Calculated properties

RPBE-D3//r²SCAN+rVV10 predicts that Zr(NMe2)4 adsorbed on amorphous InGaZnO4 with 6.9 OH per nm² (coverage 0.86 per nm², intact) (remark: not checked against measurements; one small patch, and a learned potential made the glass; the surface is metastable, as it has a lower form; at best metastable, as a reacted form is lower in r2SCAN+rVV10) has an adsorption energy, defined as E(adsorbate/surface) − E(surface) − E(free adsorbate) of -2.46 eV.
RPBE-D3//r²SCAN+rVV10 predicts that MoCl5 adsorbed at the bare (-111) face of monoclinic HfO2 (molecular adsorption, coverage 0.76 nm⁻²) (remark: not checked against measurements; at best metastable, as a reacted form is lower in r2SCAN+rVV10) has an adsorption energy, defined as E(adsorbate/surface) − E(surface) − E(free adsorbate) of -2.89 eV.
ωB97M-V//r²SCAN+rVV10 gives P(OMe)3 adsorbed on α-cristobalite SiO2(101) with 4.9 single silanols per nm² (coverage 0.61 per nm², intact) (remark: the same calculation in r2SCAN+rVV10 missed its lab check) an adsorption energy, defined as E(adsorbate/surface) − E(surface) − E(free adsorbate) of -0.83 eV.
rev-vdW-DF2 gives the CH4/Ru(10-11) adsorption system (remark: this method missed its lab check) an energy of adsorption (negative = exothermic) of -0.18 eV.
RPA@PBEsol//r²SCAN+rVV10 gives SiH2Cl2/α-Al2O3(0001) (clean surface) (molecular adsorption, coverage 0.73 nm⁻²) (remark: not checked against measurements; at best metastable, as a reacted form is lower in r2SCAN+rVV10) an adsorption energy, defined as E(adsorbate/surface) − E(surface) − E(free adsorbate) of -0.66 eV.
RPBE-D3//r²SCAN+rVV10 gives EtSH adsorbed on bare monoclinic ZrO2(-111) (molecular adsorption, coverage 0.75 nm⁻²) (remark: not checked against measurements) an adsorption energy, defined as E(adsorbate/surface) − E(surface) − E(free adsorbate) of -0.95 eV.
HSE06-D3//r²SCAN+rVV10 gives SiCl4 adsorbed on Si(100)-(2×1), with one OH and one H on each dimer, and every OH on the same side of the row (coverage 0.85 per nm², intact) (remark: not checked against measurements) an adsorption energy, defined as E(adsorbate/surface) − E(surface) − E(free adsorbate) of -0.46 eV.
rev-vdW-DF2 predicts that SF6 adsorbed on the clean NiSi(010) surface, indexed in the Pnma setting with b shortest (molecular adsorption, coverage 0.89 nm⁻²) (remark: not checked against measurements; the thin slab distorts; the surface is metastable, as it has a lower form; at best metastable, as a reacted form is lower in r2SCAN+rVV10) has an adsorption energy, defined as E(adsorbate/surface) − E(surface) − E(free adsorbate) of -0.19 eV.
r²SCAN+rVV10 predicts that SiH2(NMe2)2 adsorbed on bare Co(0001) (molecular adsorption, coverage 1.19 nm⁻²) (remark: this method missed its lab check; at best metastable, as a reacted form is lower in r2SCAN+rVV10) has an adsorption energy, defined as E(adsorbate/surface) − E(surface) − E(free adsorbate) of -2.80 eV.
rev-vdW-DF2//r²SCAN+rVV10 predicts that ZnEt2 adsorbed on bare wurtzite ZnO(10-10) (molecular adsorption, coverage 0.54 nm⁻²) (remark: not checked against measurements; at best metastable, as a reacted form is lower in r2SCAN+rVV10) has an adsorption energy, defined as E(adsorbate/surface) − E(surface) − E(free adsorbate) of -1.31 eV.
r²SCAN+rVV10//rev-vdW-DF2 predicts that SiCl4 on δ-Ni2Si(100), Ni-terminated, in the b < a < c axis setting (remark: the same calculation in rev-vdW-DF2 missed its lab check) has an energy of adsorption (negative = exothermic) of -1.14 eV and a formation energy relative to HCl(g), SiH4(g) and H2(g) of -4.47 eV.
ωB97M-V//r²SCAN+rVV10 predicts that HBr adsorbed on fluorinated rutile SnO2(110), with 4.7 terminal F and 4.7 bridging F per nm² (coverage 0.78 per nm², intact) (remark: not checked against measurements; depends on the slab's thickness) has an adsorption energy, defined as E(adsorbate/surface) − E(surface) − E(free adsorbate) of -0.30 eV.
r²SCAN+rVV10 gives AlEt3 adsorbed on a free monolayer of h-BN (molecular adsorption, coverage 0.74 nm⁻²) (remark: not checked against measurements; counts from the monomer, though the vapour can be largely dimers) an adsorption energy, defined as E(adsorbate/surface) − E(surface) − E(free adsorbate) of -0.70 eV.
r²SCAN+rVV10//rev-vdW-DF2 predicts that cyclo[C(CHCH3)CHCHCHCH] adsorbed on Si-terminated CoSi2(111) (remark: the same calculation in rev-vdW-DF2 missed its lab check) has an energy of adsorption (negative = exothermic) of -2.06 eV and a formation energy (reference species: CH4(g), H2(g)) of 7.28 eV.
RPBE gives the HF adsorption complex on clean W(110) (molecular adsorption, coverage 0.88 nm⁻²) (remark: the same calculation in r2SCAN+rVV10 missed its lab check; at best metastable, as a reacted form is lower in r2SCAN+rVV10) an adsorption energy, defined as E(adsorbate/surface) − E(surface) − E(free adsorbate) of -0.10 eV.
RPBE-D3//r²SCAN+rVV10 predicts that Pt(MeCp)Me3 adsorbed on amorphous Si3N4 with 4.3 NH2 and 4.3 NH per nm² (molecular adsorption, coverage 0.86 nm⁻²) (remark: not checked against measurements; one small patch, and a learned potential made the glass; the surface is metastable, as it has a lower form) has an adsorption energy, defined as E(adsorbate/surface) − E(surface) − E(free adsorbate) of -0.81 eV.
rev-vdW-DF2 predicts that cyclo[CH2CH2CH2CH2CH2CH2]* on Al-terminated Al3Ti(110) (remark: this method missed its lab check) has an energy of adsorption (negative = exothermic) of -0.41 eV and a formation energy (reference species: CH4(g), H2(g)) of 3.40 eV.
r²SCAN+rVV10//rev-vdW-DF2 predicts that CF2O adsorbed on Ir(211) (remark: the same calculation in rev-vdW-DF2 missed its lab check) has an energy of adsorption (negative = exothermic) of -1.32 eV and a reaction energy of formation from gaseous H2O, CH4, HF and H2 of 1.68 eV.
RPBE//rev-vdW-DF2 gives H2(ads) on CO-precovered Mo(110) with a CO areal density of 12.5 × 10^14 cm⁻² (slab cell with a surface area of 1.12 nm²) (remark: the same calculation in rev-vdW-DF2 missed its lab check on clean surfaces) an energy of adsorption (negative = exothermic) of 0.00 eV.
RPBE gives the SiH4 adsorption complex on clean Cu(111) (molecular adsorption, coverage 1.14 nm⁻²) (remark: the same calculation in r2SCAN+rVV10 missed its lab check) an adsorption energy, defined as E(adsorbate/surface) − E(surface) − E(free adsorbate) of 0.27 eV.
RPBE//rev-vdW-DF2 gives adsorbed CH2CCHCCH on Al/Ni-terminated NiAl(110) (remark: the same calculation in rev-vdW-DF2 missed its lab check) an energy of adsorption (negative = exothermic) of -1.54 eV and a formation energy (reference species: CH4(g), H2(g)) of 8.11 eV.
RPBE//rev-vdW-DF2 gives MoOCl3 adsorbed on Si-terminated Mo5Si3(110) (remark: the same calculation in rev-vdW-DF2 missed its lab check; a bond is so stretched that an adsorbate may be little more than its pieces) an energy of adsorption (negative = exothermic) of -1.63 eV and a formation energy taking Mo(s), HCl(g), H2O(g) and H2(g) as the reference states of -2.27 eV.
RPA+rSE@PBEsol//r²SCAN+rVV10 predicts that HCl adsorbed on a free monolayer of MoS2 (coverage 0.72 per nm², intact) (remark: not checked against measurements) has an adsorption energy, defined as E(adsorbate/surface) − E(surface) − E(free adsorbate) of -0.14 eV.
r²SCAN+rVV10 predicts that BuSH adsorbed on bare Ge(100), with buckled dimers (p(2×2)) (molecular adsorption, coverage 0.78 nm⁻²) (remark: this method missed its lab check) has an adsorption energy, defined as E(adsorbate/surface) − E(surface) − E(free adsorbate) of -1.32 eV.
r²SCAN+rVV10//rev-vdW-DF2 predicts that N2 adsorbed on Si-terminated tetragonal MoSi2(112) precovered with 9.7 N per nm² (1.24 nm² cell) (remark: the same calculation in rev-vdW-DF2 missed its lab check on clean surfaces; the surface itself rearranges; the layer has a lower arrangement that the search missed; may include a further rebuilding of the surface) has an energy of adsorption (negative = exothermic) of -0.22 eV and a ΔΔE_ads vs. clean surface (positive = weaker binding) of -0.10 eV.
HSE06-D3//r²SCAN+rVV10 gives CH4 on 4H-SiC(0001) terminated by one OH group per surface Si atom (molecular adsorption, coverage 1.02 nm⁻²) (remark: not checked against measurements; an idealized termination) an adsorption energy, defined as E(adsorbate/surface) − E(surface) − E(free adsorbate) of -0.13 eV.
rev-vdW-DF2//r²SCAN+rVV10 predicts that HF adsorbed on fluorinated β-Ga2O3(010) with 2.9 terminal and 8.7 bridging F per nm² (molecular adsorption, coverage 0.73 nm⁻²) (remark: not checked against measurements; the surface is metastable, as it has a lower form) has an adsorption energy, defined as E(adsorbate/surface) − E(surface) − E(free adsorbate) of -1.13 eV.
ωB97M-V//r²SCAN+rVV10 gives Ti(OiPr)4 adsorbed on bare anatase TiO2(101) (molecular adsorption, coverage 0.52 nm⁻²) (remark: not checked against measurements; at best metastable, as a reacted form is lower in r2SCAN+rVV10) an adsorption energy, defined as E(adsorbate/surface) − E(surface) − E(free adsorbate) of -2.74 eV.
optB88-vdW//rev-vdW-DF2 gives surface-bound SiFI3 on silicon-terminated NbSi2(10-12) (remark: the same calculation in rev-vdW-DF2 missed its lab check) an energy of adsorption (negative = exothermic) of -0.82 eV and a reaction energy of formation from gaseous HF, SiH4, HI and H2 of -4.09 eV.
rev-vdW-DF2 gives hexafluoroacetylacetone (enol) adsorbed on bare cubic TaN(100), distorted (molecular adsorption, coverage 0.65 nm⁻²) (remark: the same calculation in r2SCAN+rVV10 missed its lab check; the thin slab distorts; the surface is metastable, as it has a lower form) an adsorption energy, defined as E(adsorbate/surface) − E(surface) − E(free adsorbate) of -3.69 eV.
HSE06-D3//r²SCAN+rVV10 gives NH2 on freestanding 1L-WSe2 (molecular adsorption, coverage 0.66 nm⁻²) (remark: not checked against measurements) an adsorption energy, defined as E(adsorbate/surface) − E(surface) − E(free adsorbate) of -0.23 eV.
r²SCAN+rVV10 predicts that atomic O adsorbed on the clean NiO(100) surface (coverage of 0.73 × 10¹⁴ cm⁻²) (remark: not checked against measurements; no Hubbard U) has an adsorption energy, defined as E(adsorbate/surface) − E(surface) − E(free adsorbate) of -2.30 eV and a ΔE_ads relative to ½ O2(g) of 0.53 eV.